Calculated properties

Formula & Space group & Case & Functional & Remark & Result \\
\hline
rock-salt InP & Fm-3m & Te substituting for In, 1 in 27 & DFT (r2SCAN) & - & unit-cell edge length a 5.502 Å; average distance from the dopant site to its 6 nearest neighbors 2.737 Å; ΔV/V (per-atom volumes) 0.322 % \\
ZrVSe4 & P21 & (100) surface, 11.1 Å film & optB88-vdW & doubtful: the cells may differ in a second way, such as a distortion that only some of them made, so their differences needn't come from the stated change & E$_{vac}$ − E$_F$ 5.42 eV \\
intermetallic Mg$_{13}$Ag$_2$ & P$\bar{1}$ & Li incorporated on the Ag sublattice (LiAg), sublattice concentration 1/6 & DFT-PBEsol & - & substitution energy E$_{sub}$ 0.29 eV \\
sodium strontium lanthanum bromide NaSrLaBr$_6$ & P3 & neutral Sr self-interstitial (Sr$_{i}$), 27-site supercell & DD-PBE0 & - & computed max. energy gap near E$_F$ 4.322 eV; computed HOMO-LUMO gap 1.574 eV; M$_{tot}$ per cell 0.000 μB; maximum local spin moment 0.004 μB \\
intermetallic Sr$_2$In$_3$Bi$_2$(100) & C2/m & 16.8 Å thick film & hybrid DFT (HSE06) & - & computed band gap E$_g$ 0.00 eV \\
InGa2N2As & Imm2 & (100) surface, 3.4 Å film & MS-B86bl & - & ionization potential 4.24 eV \\
francium sodium indium fluoride Fr$_2$NaInF$_6$ & Fm$\bar{3}$m & (110) facet, 12.7 Å thick film & r2SCAN+SOC & doubtful: it includes the strain energy of another functional's geometry & surface formation energy 0.37 J m⁻² \\
InLuPd$_6$Sc$_3$Y & Imm2 & - & DFT (r2SCAN) & - & incompressibility 114 GPa \\